Simulation summary

Calculations on a lattice Si atom given an initial recoil energy in Si2N2O (sinoite-type, a > b > c, 3 N + 1 O coordinated site, 200 atoms, T = 0 K, recoil ~3° off a bond line and tilted toward that bonded atom, 3° off the closest bond, 97° to the c axis, passing 0.1 Å from the O atom 1.6 Å ahead, one run with a 32.6 eV recoil) with r²SCAN molecular dynamics yield a kinetic energy of the primary knock-on atom at 3.76 fs of 18.63 eV, a kinetic energy of the primary knock-on atom at 5.34 fs of 7.23 eV, a kinetic energy of the primary knock-on atom at 7.78 fs of 1.12 eV, a kinetic energy of the primary knock-on atom at 10.8 fs of 0.24 eV, a kinetic energy of the primary knock-on atom at 16.1 fs of 0.08 eV and a kinetic energy of the primary knock-on atom at 24.28 fs of 0.48 eV.